Computed values

When SnSi11 (tin silicide) in C222, no. 21 (-0.75% biaxial strain in the (001) plane) is calculated with r²SCAN, the unit cell dimension a is 2.696 angstrom, the lattice parameter b is 6.806 angstrom, the unit-cell edge length c is 21.09 angstrom, the crystal density is 3.671 g/cm³, the average nearest-neighbour interatomic distance is 2.486 angstrom and the shortest Sn–X distance (X in the first shell) is 2.696 angstrom.

We ran PBE+D3(BJ) on Mo4SSe3Te4 in P3m1, no. 156 (-1.6% biaxial strain in the (0001) plane) and found that its unit cell dimension a is 3.308 angstrom, its unit-cell edge length c is 26.42 angstrom, its crystal density is 7.713 g/cm³, its average nearest-neighbour interatomic distance is 2.577 angstrom, its shortest Se–X distance (X in the first shell) is 2.524 angstrom and its longest center-to-vertex distance in the Se coordination polyhedron is 2.533 angstrom.

When BiSbTe3 in Immm, no. 71 is calculated with r²SCAN, the unit cell dimension a is 4.370 angstrom, the lattice parameter b is 6.422 angstrom, the unit-cell edge length c is 23.61 angstrom, the crystal density is 7.153 g/cm³ and the average nearest-neighbour interatomic distance is 3.089 angstrom.

When Sb2STe2 in R3m (+1% biaxial strain in the (0001) plane) is calculated with PBE+D3(BJ), the unit cell dimension a is 4.186 angstrom, the unit-cell edge length c is 28.36 angstrom, the crystal density is 6.146 g/cm³, the average nearest-neighbour interatomic distance is 2.909 angstrom, the shortest Sb–X distance (X in the first shell) is 2.743 angstrom and the longest center-to-vertex distance in the Sb coordination polyhedron is 3.195 angstrom.

When BiFeO3 in P4mm is calculated with rev-vdW-DF2, the unit cell dimension a is 3.715 angstrom, the unit-cell edge length c is 4.749 angstrom, the crystal density is 7.926 g/cm³, the average nearest-neighbour interatomic distance is 1.995 angstrom, the shortest O–X distance (X in the first shell) is 1.854 angstrom and the longest center-to-vertex distance in the O coordination polyhedron is 1.969 angstrom. In the lab, BiFeO3 (perovskite, R3c) shows a density of 8.331 g/cm³ (from unit-cell volume).

When alpha-NiS in P63/mmc, no. 194 (+2.4% biaxial strain in the (0001) plane) is calculated with GGA-PBE, the unit cell dimension a is 3.534 angstrom, the unit-cell edge length c is 5.087 angstrom, the crystal density is 5.479 g/cm³, the average nearest-neighbour interatomic distance is 2.404 angstrom, the shortest S–X distance (X in the first shell) is 2.404 angstrom and the longest center-to-vertex distance in the S coordination polyhedron is 2.404 angstrom. Experiment gives unstrained NiS (NiAs type, P63/mmc) a density of 5.5 g/cm³. Experiment gives unstrained NiS (α, NiAs type, P63/mmc) a = 3.439, c = 5.351 Å (298 K).

When Ag4VOsO6 in C2 is calculated with PBE+U, the unit cell dimension a is 5.537 angstrom, the lattice parameter b is 9.517 angstrom, the unit-cell edge length c is 6.685 angstrom and the β angle of the conventional unit cell is 105.9 degrees.

When BiLi4O12TaV2 in R3, no. 146 is calculated with GGA-PBEsol, the unit cell dimension a is 5.085 angstrom, the unit-cell edge length c is 27.13 angstrom, the crystal density is 5.835 g/cm³, the average nearest-neighbour interatomic distance is 1.867 angstrom, the shortest Ta–X distance (X in the first shell) is 1.873 angstrom and the longest center-to-vertex distance in the Ta coordination polyhedron is 1.873 angstrom.

We ran PBE+U on Sr3CaMn2O8 in P4mm and found that its unit cell dimension a is 3.815 angstrom and its unit-cell edge length c is 12.45 angstrom.

When Ge2N4Si in Imma, no. 74 (started as Imma (form 1)) is calculated with GGA-PBEsol, the unit cell dimension a is 5.705 angstrom, the lattice parameter b is 5.731 angstrom, the unit-cell edge length c is 8.092 angstrom, the crystal density is 5.759 g/cm³, the average nearest-neighbour interatomic distance is 1.902 angstrom and the d_min(Si–any atom) is 1.894 angstrom.

We ran LDA on Zn4WO7 in F-43m (-2% biaxial strain in the (111) plane) and found that its unit cell dimension a is 8.352 angstrom, its crystal density is 6.362 g/cm³, its average nearest-neighbour interatomic distance is 1.881 angstrom, its shortest O–X distance (X in the first shell) is 1.853 angstrom, its longest center-to-vertex distance in the O coordination polyhedron is 1.918 angstrom and its relative change in the (111) interplanar spacing is 2.168 %.

When NbHf3O8 (niobium hafnium oxide) in P2/m, no. 10 (+3% uniaxial strain along [010]) is calculated with r²SCAN, the unit cell dimension a is 4.785 angstrom, the lattice parameter b is 3.259 angstrom, the unit-cell edge length c is 9.546 angstrom, the crystal density is 8.439 g/cm³, the average nearest-neighbour interatomic distance is 2.055 angstrom and the shortest Hf–X distance (X in the first shell) is 2.052 angstrom.